r2SCAN run on O3 Pd1 Ra2 (space group Immm), neutral missing oxygen atom (next to 1 Pd), 30-atom cell finished: calculated widest band gap in the vicinity of the Fermi level = 0.445 eV, calculated HOMO-LUMO energy gap ΔE_HL = 0.445 eV
HSE06 run on scheelite HfGeO4, arsenic dopant on a germanium site, 25% As finished: calculated widest band gap in the vicinity of the Fermi level = 2.737 eV, calculated HOMO-LUMO energy gap ΔE_HL = 1.682 eV, total magnetic moment per cell = 1 Bohr magnetons, largest local magnetic moment (spin contribution) = 0.189 Bohr magnetons